Computed values

## a-SiO2 with a surface OH coverage of 4.1 per nm², reaction Hthd → thd* + H* (by O-H scission, opening one of the surface's Si-O bonds; Hthd = 2,2,6,6-tetramethyl-3,5-heptanedione (enol)), 1.45 nm² cell
ωB97M-V//r2SCAN+rVV10 results
remark: r2SCAN+rVV10 missed its lab check on barriers; one patch of a glass that a learned potential made; the slab has a lower form
activation energy from the adsorbed state: 1.35 eV
transition-state energy referenced to the reactants at infinite separation: 0.03 eV

## InGaZnO4 (space group P2/m), vacancy of In next to a vacancy of O, with its cations ordered, on the In site with 6 O neighbours at a mean 2.19 Å and the O site with 3 In + 1 Zn neighbours at a mean 2.12 Å, net spin 1 μB at charge +2 and 2 μB at charge +1, in a metastable form at charge +2
DD-r2SCAN + one-dimensional multiphonon theory with HSE06 coupling results
remark: may be a broken-symmetry spin state; one charge is never the lowest (negative U); from an extrapolated curve; such values missed their lab check badly, and real capture can be far faster
direct multiphonon hole capture cross-section at 300 K, charge state +1: 7.7e-19 cm²